Task: estimate the DFT (r2SCAN) result for the (10-11) surface of Ni7B3 [P63mc] (ending in B over 2 Ni).
Answer: WF 4.90 eV

Task: estimate the r²SCAN with HSE06 band edges result for Li on Zn's site in Zn2SnO4 [P4122] (site 4a at 0 0.22 0, in the growth that favours it most).
Answer: ΔE_f(q = +1) with the Fermi energy at the VBM 1.53 eV, ΔE_f(q = 0) with the Fermi energy at the VBM 1.73 eV and ΔE_f(q = -1) with the Fermi energy at the VBM 2.61 eV

Task: estimate the DFT (r2SCAN) result for a neutral O vacancy in BaCu(CO3)F2 [Pbcm] (site 4d at 0.12 0.8 0.25, O-rich).
Answer: unrelaxed formation energy E_f 4.74 eV and Δμ_tot -2 μ_B

Task: estimate the hybrid DFT (HSE06) result for an I vacancy in rhombohedral Ca8AsP3I4 [R-3m] (crystallographic site 9d, x/a = 0.5, y/b = 0, z/c = 0.5).
Answer: (+/0) defect level above the top of the valence band 1.45 eV and (+/0) defect level below the bottom of the conduction band 0.82 eV